Computed values

Within RPBE on rescaled r2SCAN geometries, a free-standing 1.09 nm thick (110) film of Ir in Fm-3m (8 atomic layers, with 9.5 N atoms/nm² adsorbed in an ordered layer on the top face, 300 K, current along [001]) (remark: not checked against measurements) is found to have a conductance per unit width in the ballistic limit of 14.0 G₀/nm, an area-normalized ballistic conductance of 0.989 ×10¹⁵ S/m², a bulk-normalized ballistic conductance per area of 0.492 and a σ/σ_bulk (same constant τ) of 0.205.
A freestanding 0.78-nm-thick (001)-oriented thin film of tetragonal MoSi₂ in No. 139 (6 atomic layers, both faces Si-terminated and cut 1.29 Å above the next Mo layer, 300 K, current along [010]) was studied in RPBE on rescaled r2SCAN geometries (remark: not checked against measurements; very sensitive to the Fermi level), where its Sharvin conductance per width GSh/W at a Fermi-level offset of -0.2 eV equals 7.94 G₀/nm, its Sharvin conductance per width GSh/W at a Fermi-level offset of -0.1 eV equals 5.41 G₀/nm, its Sharvin conductance per width GSh/W at a Fermi-level offset of +0.1 eV equals 5.60 G₀/nm and its Sharvin conductance per width GSh/W at a Fermi-level offset of +0.2 eV equals 7.06 G₀/nm.